Simulation summary

| Crystal | Symmetry | Functional | Result |
|---|---|---|---|
| CsCuRhF6 | Imma | r2SCAN+U | main component Vzz of the EFG tensor at Cs 4.54 ×10²¹ V/m²; Cs quadrupolar asymmetry parameter ηQ 0.04; absolute value of the nuclear quadrupole coupling constant of cesium 0.377 MHz; position of the highest-frequency peak in the cesium NQR spectrum 0.081 MHz; main component Vzz of the EFG tensor at Cu 29.1 ×10²¹ V/m²; Cu quadrupolar asymmetry parameter ηQ 0.03 |
| Mg8Pd2In3 | Cmmm | r2SCAN | main component Vzz of the EFG tensor at Pd 3.43 ×10²¹ V/m²; Pd quadrupolar asymmetry parameter ηQ 0.92; absolute value of the nuclear quadrupole coupling constant of palladium 54.7 MHz; position of the highest-frequency peak in the palladium NQR spectrum 14.7 MHz |
| RbPbIrCl6 | P-31c | r2SCAN+rVV10 | main component Vzz of the EFG tensor at Rb -0.94 ×10²¹ V/m²; Rb quadrupolar asymmetry parameter ηQ 0.00; absolute value of the nuclear quadrupole coupling constant of rubidium 3.03 MHz; position of the highest-frequency peak in the rubidium NQR spectrum 1.52 MHz; main component Vzz of the EFG tensor at Pb 17.0 ×10²¹ V/m²; Pb quadrupolar asymmetry parameter ηQ 0.00 |
| Cs2Hg2NpSe5 | P2/c | r2SCAN+rVV10 | main component Vzz of the EFG tensor at Cs -7.38 ×10²¹ V/m²; Cs quadrupolar asymmetry parameter ηQ 0.95; absolute value of the nuclear quadrupole coupling constant of cesium 0.612 MHz; position of the highest-frequency peak in the cesium NQR spectrum 0.118 MHz |